compound, case, method, remark, initial-state ΔBE(O 1s) vs. the O mean in the defect-free film [eV], change in the atom's initial-state O 1s binding energy on introducing the defect [eV]
amorphous InGaZnO₄ generated with a cooling rate of 270 K/ps, "O atom (bonded to 2 In and 2 Zn; 3.61 Å from the defect) at an O vacancy holding one H (charge +1; as H on metal; the missing O was bonded to 1 In and 2 Zn; nearest metals Zn at 1.8 Å, In at 2.2 Å, Zn at 2.3 Å, In at 2.8 Å and Ga at 3.1 Å)", DFT-r2SCAN, "not checked against measurements; a learned potential made the glass; includes a lasting rearrangement of the glass; without the cell's charged background, about 0.2 eV higher per unit of positive charge; with the core hole its sign may differ", 0.12, 0.40